Computed values

With harmonic transition-state theory on RPBE//rev-vdW-DF2, we obtain for the reaction acac* + CH3OH* → Hacac* + CH3O* on Ir(100) (Hacac: acetylacetone (enol), acac: acetylacetonate) (remark: close to its periodic image, so may depend on the cell's size) a log10 of the forward rate constant in s⁻¹ at 200 °C, per site at unit coverages of 3.4, a log10 of the forward rate constant in s⁻¹ at 300 °C, per site at unit coverages of 4.8, a log10 of the forward rate constant in s⁻¹ at 400 °C, per site at unit coverages of 5.8 and a log10 of the backward rate constant in site⁻¹ s⁻¹ at 300 °C and unit coverages of 5.2.

Calculations on the loss of one Cl atom from adsorbed AlCl3 to the Mo(110) surface, leaving AlCl2* and Cl* with harmonic transition-state theory on r2SCAN+rVV10//rev-vdW-DF2 (remark: the same calculation in rev-vdW-DF2 missed its lab check on barriers; it probably has a faster way to split; no saddle, as the path falls straight to the products; further bonds break past the saddle) yield a log₁₀ of the forward rate constant k_f (s⁻¹) at 200 °C of 9.3, a log₁₀ of the forward rate constant k_f (s⁻¹) at 300 °C of 9.7, a log₁₀ of the forward rate constant k_f (s⁻¹) at 400 °C of 10.1, a log10 of the backward rate constant in site⁻¹ s⁻¹ at 300 °C and unit coverages of 6.4 and a common logarithm of the reaction probability per molecule striking the surface from the gas at 300 °C of 0.0.